Simulation summary

* LiCaYF6 (space group P3): r²SCAN, quasi-harmonic to first order average linear CTE at 300 K (r2SCAN) 26.2 ×10⁻⁶ K⁻¹, average Grüneisen parameter at 300 K (r2SCAN) 2.04, (∂P/∂T)_V at 300 K (r2SCAN) 6.35 MPa/K